{"formula": "NbReSi", "sg": "P6̄2m", "case": "Hf on the Nb site, with 11.1% hafnium", "xc": "DFT-PBEsol", "lattice constant a [Å]": 6.827, "lattice constant c [Å]": 3.298, "mean distance from the doped site to its 11 nearest neighbours [Å]": 2.808, "change in volume per atom [%]": 0.605}
{"formula": "Hf2Zr4C3N3", "sg": "C2/m", "xc": "DFT-PBE", "lattice constant a [Å]": 10.37, "lattice constant b [Å]": 4.629, "lattice constant c [Å]": 6.563, "density [g/cm³]": 8.889, "mean distance to the nearest neighbour [Å]": 2.289, "β of the conventional cell [°]": 108.4}
{"formula": "Cd2SSe", "sg": "P-4m2", "xc": "DFT-r2SCAN", "lattice constant a [Å]": 4.247, "lattice constant c [Å]": 6.000}
{"formula": "AuAg5", "sg": "P-3m1", "xc": "DFT-PBEsol", "lattice constant a [Å]": 2.858, "lattice constant c [Å]": 14.13}
{"formula": "Rb₄SeS₄", "sg": "P4̄3m", "xc": "DFT-PBE", "lattice constant a [Å]": 6.824, "density [g/cm³]": 2.869, "mean distance to the nearest neighbour [Å]": 2.835, "mean distance from Rb to its 7 nearest neighbours [Å]": 3.469}
{"formula": "Li2CdGeO4", "sg": "C2221", "xc": "DFT-PBE", "lattice constant a [Å]": 7.686, "lattice constant b [Å]": 8.201, "lattice constant c [Å]": 6.530}
{"formula": "ordered Mg₀.₂₅Zn₀.₇₅O", "sg": "Amm2", "xc": "DFT-PBEsol", "lattice constant a [Å]": 3.236, "lattice constant b [Å]": 6.451, "lattice constant c [Å]": 9.079, "density [g/cm³]": 4.985, "mean distance to the nearest neighbour [Å]": 1.969, "mean distance from Zn to its 4 nearest neighbours [Å]": 1.977}
{"formula": "CuPt-ordered In₀.₅Ga₀.₅P", "case": "Zn on the Ga site, with 25% zinc", "xc": "DFT-PBE", "lattice constant a [Å]": 4.034, "lattice constant c [Å]": 19.98, "mean distance from the doped site to its 4 nearest neighbours [Å]": 2.406, "change in volume per atom [%]": -0.685}